Simulation summary

crystal	symmetry	system	theory	result
schafarzikite-type NiSb₂O₄	-	-	r²SCAN+U with independent particles and r²SCAN+U's gap, at long wavelengths	independent-particle birefringence Δn in the long-wavelength limit 0.044; static refractive index in the independent-particle approximation 2.22
Al₂Ca₃P₄	C2/c, No. 15	-	derived from AMSET without the carriers' screening of phonons (r²SCAN's bands fitted to HSE06's, with spin-orbit coupling), and from the phonons' Boltzmann equation (r²SCAN+rVV10)	maximum p-type thermoelectric figure of merit at 600 K (κ_L scaled from 300 K) 0.132
Rh₂LaB₂C	I4/mmm, No. 139	-	r2SCAN	V/N 13.0 Å³/atom
Ba3BP3O12	Ibca	-	PBE0	E_f -2.88 eV/atom
GeAs4Se4	P-3m1	-	r²SCAN+D4	shear modulus 25 GPa; Young's modulus 62 GPa
BaY2CoO5	Pnma	-	r²SCAN+U	maximum local magnetic moment 2.50 Bohr magnetons; magnetisation μ_0M 0.00 T; energy of the lowest non-ferromagnetic order relative to the ferromagnetic state -1 meV per magnetic atom
Ti₃Ni₃₄O₄₀	I4/mmm, No. 139	-	r²SCAN+U	V/N 9.5 Å³/atom
MnBaPF	P4/nmm, No. 129	(101) slab	r2SCAN	specific surface energy 0.80 J m-2
Ba2YF7	C2/c	-	r2SCAN	V/N 15.1 Å³/atom
Ga₄Ag₄Ca₃	Immm, No. 71	no spin	r2SCAN	calculated density 5.85 g/cm3; cohesive energy 3.01 eV/atom; Fermi-level density of states 0.442 per eV per atom
ordered Sr₀.₂₅Ca₀.₇₅O	C2/m, No. 12	-	r²SCAN+U	V/N 14.6 Å³/atom
Sn₂Ni₂NbSc	R3m, No. 160	-	r2SCAN	magnetic moment per atom 0.00 μB/atom